1. R-3m Sb2Te2Se(0001) on F-43m GaAs(110), fit 3: r2SCAN+rVV10 work of interfacial separation 0.233 J/m², minimum distance across the interface d_min 3.55 Å, interfacial dipole -0.0148 eV